Computed values

When CH2NH(ads) → CH2N(ads) + H(ads) on the Ru(10-11) surface is calculated with harmonic transition-state theory on optB88-vdW//rev-vdW-DF2 (remark: the same calculation in rev-vdW-DF2 missed its lab check on barriers), the base-10 logarithm of the forward reaction rate constant in s⁻¹ at 200 °C is 2.8, the base-10 logarithm of the forward reaction rate constant in s⁻¹ at 300 °C is 4.7, the base-10 logarithm of the forward reaction rate constant in s⁻¹ at 400 °C is 6.0, the log₁₀(k_−1/s⁻¹), reverse step, per site with θ = 1 for each reacting adsorbate, T = 300 °C is 1.3 and the base-10 logarithm of the reactive sticking coefficient at 300 °C is 0.0. When the reaction Al(CH3)ClI* → Al(CH3)Cl* + I* on Al/Sc-terminated Al3Sc(111) is calculated with harmonic transition-state theory on rev-vdW-DF2 (remark: this method missed its lab check on barriers), the base-10 logarithm of the forward reaction rate constant in s⁻¹ at 200 °C is 12.1, the base-10 logarithm of the forward reaction rate constant in s⁻¹ at 300 °C is 12.2, the base-10 logarithm of the forward reaction rate constant in s⁻¹ at 400 °C is 12.3, the log₁₀(k_−1/s⁻¹), reverse step, per site with θ = 1 for each reacting adsorbate, T = 300 °C is 10.6 and the base-10 logarithm of the reactive sticking coefficient at 300 °C is 0.0.